CuTa₂P₃F₃ (space group Cm); LDA; N(EF) 0.341 states/eV per atom
ThCr2Si2-type BaNi₂As₂, +2.25% biaxial strain in the (001) plane, other dimensions held; PBEsol; N(EF) 0.732 states/eV per atom; E_strained − E_unstrained 9.679 meV atom⁻¹; direction-averaged in-plane stress σip (positive for tension) 3.544 GPa
Al (space group I4/mmm); PBEsol; N(EF) 0.451 states/eV per atom; mean Fermi velocity ⟨vF⟩ 15.12 10⁵ m/s
Sb (space group Pm-3m), at 0.5 GPa; r²SCAN; N(EF) 0.446 states/eV per atom; mean Fermi velocity ⟨vF⟩ 16.74 10⁵ m/s; arithmetic mean of the Voigt and Reuss shear moduli 27.64 GPa; VRH-averaged elastic modulus E 72.78 GPa; elastic stiffness c11 158.3 GPa; elastic stiffness c12 20.10 GPa; vs lab value: Sb (A7, R-3m) at ambient pressure: shear modulus = 20.7 GPa; Sb (R-3m) at ambient pressure: Young's modulus = 77.47 GPa
NiAs-type PtSn (space group P6₃/mmc), -2% uniaxial strain along [11-20]; WC; N(EF) 0.391 states/eV per atom; mean Fermi velocity ⟨vF⟩ 9.484 10⁵ m/s
CoAg (space group R3̄m), at 12 GPa; PBE; N(EF) 1.026 states/eV per atom; mean Fermi velocity ⟨vF⟩ 3.550 10⁵ m/s; spin polarisation near the Fermi level -72.38 %; max. atomic spin moment ms 1.729 Bohr magnetons
Ni₄GeSi₃ (space group Pm), at 16 GPa; PBE; N(EF) 0.245 states/eV per atom
Cs₂ZrF₄Br₂ (space group P4/mmm); PBE; N(EF) 0.431 states/eV per atom
La2NiZnS6 (space group R-3); PBEsol; N(EF) 0.429 states/eV per atom
TiHfGe₂ (space group P6̄m2); LDA; N(EF) 0.787 states/eV per atom; mean Fermi velocity ⟨vF⟩ 3.918 10⁵ m/s
MgCoNi₂C (space group P4/mmm), +3% shear strain between [100] and [001]; LDA; N(EF) 0.700 states/eV per atom; E_strained − E_unstrained 2.425 meV atom⁻¹; shear stress 2.407 GPa
Ti₄Al₂CO (space group P3̄m1); PBEsol; N(EF) 0.390 states/eV per atom
CaRuO3 (space group Pm-3m), on the lattice of SrRuO3; PBEsol; N(EF) 0.466 states/eV per atom; spin polarisation near the Fermi level 2.65 %; max. atomic spin moment ms 0.987 Bohr magnetons
TiTa (space group P3m1); PBE; N(EF) 1.487 states/eV per atom
fcc Ir (space group Fm3̄m); PBE; N(EF) 0.883 states/eV per atom; mean Fermi velocity ⟨vF⟩ 8.302 10⁵ m/s; arithmetic mean of the Voigt and Reuss shear moduli 227.3 GPa; VRH-averaged elastic modulus E 561.8 GPa; elastic stiffness c11 597.1 GPa; elastic stiffness c12 233.2 GPa; vs lab value: shear modulus = 208 GPa (293 K), Young's modulus = 530 GPa, C11 = 600 GPa (fcc, 298 K, adiabatic), C12 = 249 GPa (fcc)
Pt2GeSi (space group Pmn21), +2% biaxial strain in the (010) plane, other dimensions held; PW91; N(EF) 0.246 states/eV per atom